{"compound": "ordered BaSn0.5Si0.25Ge2.25", "space_group": "#8", "method": "HSE", "remark": "doubtful: it includes the strain energy of another functional's geometry", "excess enthalpy over a mechanical mixture of Cm Ba4Sn3Ge9 and Cm Ba4Si3Ge9 [meV atom⁻¹]": 3.448}